First-principles data

Calculations on an O atom (bonded to 2 In and 2 Zn; 3.14 Å from the defect) at interstitial H (charge +1; as a hydroxyl; nearest metals In at 2.5 Å, Ga at 2.5 Å, Zn at 2.5 Å, In at 2.5 Å and In at 3.0 Å) in InGaZnO4 in the amorphous state with HSE06 on r²SCAN geometries (remark: such values missed their lab check; a learned potential made the glass) yield a quadrupole coupling C_Q of ¹⁷O of -1.32 MHz.